{"formula": "V6WGe", "sg": "Pm-3", "xc": "r2SCAN", "V_zz at the V nucleus [×10²¹ V/m²]": -4.51, "EFG asymmetry parameter η at the V site": 0.11, "V NQCC (absolute value) [MHz]": 5.67, "highest zero-field quadrupole resonance frequency of the V nuclei [MHz]": 1.21, "V_zz at the W nucleus [×10²¹ V/m²]": 0.00, "V_zz at the Ge nucleus [×10²¹ V/m²]": 0.00}
{"formula": "Cu6NbTe8V", "sg": "P-42m", "xc": "r2SCAN+rVV10", "modulus of elasticity in shear [GPa]": 23.7, "modulus of elasticity in tension [GPa]": 58.8, "Poisson's ratio σ": 0.24, "density [g/cm³]": 6.33, "bulk modulus −V(∂P/∂V) [GPa]": 37.7, "A_U": 0.00}
{"formula": "Ag4ZnF7", "sg": "C2/m", "xc": "r2SCAN", "shortest Zn–F bond length [Å]": 1.90, "shortest Ag–F bond length [Å]": 2.25}
{"formula": "Cl8MnPb2Sn", "sg": "P2/m", "xc": "r2SCAN+U+rVV10", "largest magnetic moment from the spin density integrated over an atomic sphere [μB]": 4.50}
{"formula": "GaI4Tl", "sg": "P21/c", "xc": "r2SCAN+rVV10", "mean Bader charge on thallium atoms [e]": 0.63, "mean Bader charge on gallium atoms [e]": 1.04, "mean Bader charge on iodine atoms [e]": -0.42}
{"formula": "Fe2SbY6", "sg": "Immm", "xc": "r2SCAN", "worst-axis ρ_0λ [×10⁻¹⁶ Ω m²]": 78.7, "degree of spin polarization of the current [%]": 1}
{"formula": "AsLaTeY", "sg": "R3m", "xc": "r2SCAN+rVV10", "plasma energy [eV]": 3.78, "root-mean-square Fermi velocity [×10⁵ m/s]": 6.17, "resistivity–mean free path product (ρλ) [×10⁻¹⁶ Ω m²]": 22.0, "ω_p,min [eV]": 3.23, "highest plasma frequency ω_p in any direction [eV]": 4.02, "product of resistivity and electron mean free path along the most favourable axis [×10⁻¹⁶ Ω m²]": 19.6}
{"formula": "MnTiGeO6", "sg": "P42nm", "xc": "r2SCAN+U", "V_zz at the Mn nucleus [×10²¹ V/m²]": -0.99, "EFG asymmetry parameter η at the Mn site": 0.57, "Mn NQCC (absolute value) [MHz]": 7.90, "highest zero-field quadrupole resonance frequency of the Mn nuclei [MHz]": 2.24, "V_zz at the Ti nucleus [×10²¹ V/m²]": -2.45, "EFG asymmetry parameter η at the Ti site": 0.70}
{"formula": "ZrNb5", "sg": "Cmmm", "xc": "r2SCAN", "4d orbital population per Zr atom (occupied states)": 3.0, "zirconium 4d band centre (filled states only, Fermi level at zero) [eV]": -1.53, "4d orbital population per Nb atom (occupied states)": 4.3, "niobium 4d band centre (filled states only, Fermi level at zero) [eV]": -1.63}
{"formula": "CuSiZr", "sg": "Pnma", "xc": "r2SCAN", "450 nm reflectance [%]": 46, "550 nm reflectance [%]": 49, "633 nm reflectance [%]": 49, "650 nm reflectance [%]": 49}
{"formula": "FeMn2Pt", "sg": "I-4m2", "xc": "r2SCAN", "mean Mn Bader volume [Å³]": 11.3, "mean Fe Bader volume [Å³]": 12.1, "mean Pt Bader volume [Å³]": 20.5}
{"formula": "Fe2InTa", "sg": "Fm-3m", "xc": "r2SCAN", "450 nm reflectance [%]": 47, "550 nm reflectance [%]": 46, "633 nm reflectance [%]": 51, "650 nm reflectance [%]": 52}